ordered PbSnTe0.5Se1.5 [Cm] by r2SCAN+rVV10 (remark: doubtful: the cell and its end members may not have kept one structure) => ΔH_mix relative to PbSnSe2 (P21/m) and PbSnTe2 (P21/m) 25.99 meV/atom
Bi2 Hf2 Pd1 Ru1 [Fdd2], Pt atom occupying a Pd lattice site, substitution level 1/4 by DFT-r2SCAN => calculated largest gap near EF 0.264 eV, calculated occupied-unoccupied gap 0.264 eV
AgIn3P2Te2 [P-4m2], S substituting for P, 1 in 8 by DFT-HSE06 => substitution energy 0.34 eV
Ba2 Ca1 Mg3 [P4/mmm], Hf atom occupying a Ca lattice site, substitution level 1/4 by DFT-r2SCAN => substitution energy 1.44 eV
Ag2 Cu7 (1 1 0) surface [Immm], film 8.4 angstroms in thickness by DFT-PBEsol => work function 4.77 eV
Ti2TaNbC3 [R3m], neutral Ta vacancy, 28-atom cell, from the pure elements by mBEEF (remark: doubtful: it includes the strain energy of another functional's geometry) => defect formation enthalpy ΔHf 5.68 eV
MgHg2Zn2Te5 [Cm], neutral Zn vacancy (site 2 of 2), 30-atom cell by DFT-r2SCAN => avg. 1NN radial relaxation around the defect (+ outward, − inward) -0.099 Å, largest host-atom relaxation distance 0.324 Å
Mn6Co5Ni [Immm], (001) surface, 12.0 Å film by DFT-PBEsol => surface energy 2.76 J/m2
Ba1 F4 H2 O2 Te1 [Pmn21], Al atom occupying a Te lattice site, substitution level 1/4 by DFT-HSE06 => mean distance between the dopant and its 5 nearest neighbours 1.802 Å, per-atom volume change ΔV/V0 0.156 %
Ta2O5 [Pmmn], Si substituting for O (site 1 of 3), 10% Si by DFT-r2SCAN => unit-cell edge length a 3.768 Å, lattice constant b 14.64 Å, c lattice constant 3.852 Å, mean distance between the dopant and its 2 nearest neighbours 2.609 Å, per-atom volume change ΔV/V0 9.903 %
S2 Se3 Te1 Zn6 [Cm], neutral vacant S site (site 1 of 2), supercell size: 36 atoms by DFT-HSE06 => calculated largest gap near EF 2.191 eV, calculated occupied-unoccupied gap 2.191 eV
Ca2 Mg3 Y1 [P4/mmm] by r2SCAN+D3(BJ) => formation energy per atom -0.09 eV/atom
Ir3 Si1, (101)-oriented film, around 11 angstroms thick, outermost iridium swapped out for ruthenium by DFT-r2SCAN => work function 4.92 eV
palladium diselenide [Pbca] by TM => calculated occupied-unoccupied gap 0.000 eV
La3NiAlS7 [P63], P substituting for S (site 3 of 3), 1 in 28 by HSE12s (remark: not the ground state; doubtful) => calculated largest gap near EF 1.466 eV
Ce3 Rh2 [R-3] by DFT-PBEsol => formation energy per atom -0.47 eV/atom